Simulation summary

Calculations on the (001) surface of Pd8GaTe2 (P-1) (12.7 Å film) with PET-OMAD-S (machine-learned potential) (remark: doubtful: the cells may differ in a second way, such as a distortion that only some of them made, so their differences needn't come from the stated change) yield a surface energy per unit area of 0.99 J/m2.

Calculations on TaWS2Se2 (R3m, No. 160) with r²SCAN+D3(BJ) yield a lattice constant a of 3.310 Å and a lattice parameter c of 37.70 Å.

With PET-OMat-S (machine-learned potential), we obtain for V3W2Al (P4/mmm) an isotropic shear modulus μ (Hill approximation) of 75.82 GPa, an E_VRH of 200.8 GPa, a single-crystal elastic constant C11 of 305.3 GPa, a single-crystal elastic constant C12 of 151.9 GPa, a single-crystal elastic constant C13 of 131.6 GPa and a single-crystal elastic constant C33 of 278.8 GPa.

Calculations on a Li dopant on a Nb site (Li(Nb)) in A15 Nb3Te (16.7% Li substitution) with PBEsol+DMFT yield a long-time d-shell moment in the paramagnet (maximum over sites) of 0.109 μB and a maximum equal-time d-shell moment of 1.796 μB.

Calculations on a neutral Te antisite on the Pb site (Te(Pb)) in Pb2CdSeTe2 (P-3m1, No. 164) (24-site supercell) with DFT-HSE06 yield a calculated widest gap in the density of states around EF of 0.628 eV and a calculated ε(lowest unoccupied) − ε(highest occupied) of 0.628 eV.

With MACE-MPA-0 (machine-learned potential), we obtain for HfPdCu (P4/mmm, No. 123) a lowest zone-center optical phonon frequency (negative if imaginary) of 71.31 cm-1.

Calculations on InSiCN (P3m1, No. 156) with DFT-HSE06 yield a calculated bandgap of 2.72 eV.

Calculations on CaZnPH (P6_3mc, No. 186) with r²SCAN+rVV10 yield a formation energy per atom of -0.84 eV atom⁻¹.

Calculations on a thin (10-10)-oriented layer of Hf6Sn2Ge (roughly 13 angstroms thick, using the ordered phase's crystallographic axes, outermost tin atoms replaced by indium) with DFT-PBEsol yield a workfunction of 4.06 eV.

With HISS, we obtain for a (101) slab of Ba2La4As3N2 (I4/mmm, No. 139) (14.3 Å thick) a calculated bandgap of 0.00 eV.

With DFT-r2SCAN, we obtain for a neutral Mo monovacancy (v(Mo)) in VRuMo2O10 (P4, No. 75) (28-site supercell) an average outward relaxation of the first-neighbor shell around the defect of 0.133 Å and a largest host-atom relaxation distance of 0.686 Å.

With DFT-HSE06, we obtain for Ir substituting for Nb in KNbO3 (Amm2) (1 in 6) a calculated ε(lowest unoccupied) − ε(highest occupied) of 1.381 eV, a net spin magnetic moment per cell of 2 μB and a largest local magnetic moment (spin contribution) of 0.900 μB.

With OFR2, we obtain for a neutral Rh antisite on the Zr site (Rh(Zr)) in ZrRhAl5 (P4/mmm, No. 123) (supercell size: 28 atoms, reference: pure elements) (remark: doubtful: it includes the strain energy of another functional's geometry) an E_f of 1.19 eV.

Calculations on the (010) surface of FrLi2As (Pmmn) (14.1 Å film) with DFT-HSE06 yield a calculated min. direct gap of 1.096 eV.

Calculations on a neutral Nb monovacancy (V(Nb)) in NbWS4 (P1, No. 1) (supercell size: 36 atoms, reference: pure elements) with r²SCAN+D3(BJ) yield an E_f of 7.26 eV.

Calculations on a (110) slab of RhCo2Ni (P4mm, No. 99) (3.6 Å thick) with rMS-RPBEl (remark: doubtful: it includes the strain energy of another functional's geometry) yield a surface energy per unit area of 2.22 J/m2.

With DFT-r2SCAN, we obtain for a neutral He interstitial defect (He(i)) in LaSnBi2 (P4/mmm, No. 123) (32-site supercell) a N(E) within ~0.4 eV of EF of 0.564 states/eV per atom.

With DFT-HSE06, we obtain for a Ge dopant on a Sn site (Ge(Sn)) in pyrite-type tin(IV) oxide (1 in every 16 substituted) a lattice constant a of 5.062 Å, an average distance from the dopant site to its 6 nearest neighbors of 1.945 Å and a volumetric strain based on volume per atom of -1.445 %.

With DFT-PBEsol, we obtain for In3BNP3 (Cm, No. 8) a formation energy per atom of -0.09 eV atom⁻¹.

Calculations on a (010) slab of GaAl4PAs4 (Cm, No. 8) (4.0 Å thick) with DFT-HSE06 yield a CBM depth below vacuum of 3.45 eV.

Calculations on the (10-10) surface of TaAu5 (P-62m) (12.8 Å film) with DFT-r2SCAN yield a N(E) within ~0.2 eV of EF of 0.565 states/eV per atom.

Calculations on a (100) slab of Cs4RhO4 (I4/m, No. 87) (4.3 Å thick) with DFT-HSE06 (remark: not the ground state) yield a CBM depth below vacuum of 1.17 eV.

With rVV10, we obtain for molybdenum(III) bromide (Pmmn, No. 59) a largest local magnetic moment (spin contribution) of 1.768 μB.

Calculations on a sheet of Bi2Sb4STe8 (Cm) (1 layer) with HSE06+D3 yield a CBM depth below vacuum of 4.28 eV.

Calculations on P substituting for Se in KCuSe (P63/mmc) (1 in 8) with PET-OMat-S (machine-learned potential) yield a substitution energy of 1.18 eV.

With BEEF-vdW, we obtain for a (11-20) slab of Ba2Rh (P-3m1, No. 164) (6.6 Å thick) a workfunction of 2.43 eV.

With DFT-PBEsol, we obtain for a neutral Ca antisite on the Ag site (Ca(Ag)) (9-fold site) in Ca5Ag3 (Fmmm, No. 69) (in the silver-rich limit, using a cell of 32 atoms) an E_f of 2.44 eV.

With DFT-r2SCAN, we obtain for an Ag dopant on a Pd site (Ag(Pd)) (site 1 of 2) in Sr8Pd5Au (I-4, No. 82) (5% Ag substitution) a N(E) within ~0.4 eV of EF of 0.450 states/eV per atom.

With r²SCAN+rVV10, we obtain for an As dopant on a Bi site (As(Bi)) in skippenite (Bi2Se2Te) (R-3m, No. 166) (1 in every 14 substituted) a substitution energy of 0.89 eV.

Calculations on a Se dopant on a S site (Se(S)) (site 2 of 7) in Ag4CdGe2S7 (Cc, No. 9) (1 in every 14 substituted) with DFT-HSE06 yield a lattice constant a of 17.68 Å, a lattice constant b of 6.927 Å, a lattice parameter c of 10.65 Å, an average distance from the dopant site to its 4 nearest neighbors of 2.549 Å and a volumetric strain based on volume per atom of 0.955 %.

With DFT-r2SCAN, we obtain for a neutral native H interstitial (H(i)) in CoC4N2H8O4 (C2/m, No. 12) (38-site supercell) a net spin magnetic moment per cell of 5 μB and a largest local magnetic moment (spin contribution) of 2.569 μB.

Calculations on As substituting for Se (next to 3 Al) in a sheet of InAlSe3 (8.33% As) with HSEsol (remark: doubtful) yield a workfunction of 6.56 eV.